{"compound": "CaCl2-type CaBr2", "space_group": "Pnnm", "system": "+2.4% biaxial strain in the (100) plane", "method": "PBE+SOC", "calculated energy gap [eV]": 4.40}